Computed values

According to PBEsol, a (100)-oriented monoclinic CdMg₂O₃ surface (C2/m, monoclinic) (thickness t = 13.2 Å) has an electron affinity (EA) of 3.07 eV.
At the r2SCAN+rVV10 level, a 2D sheet of monoclinic CrMoO₁₂W₂ (Cm, monoclinic) (N = 2 layers) (remark: doubtful) shows an electron affinity (EA) of 6.91 eV.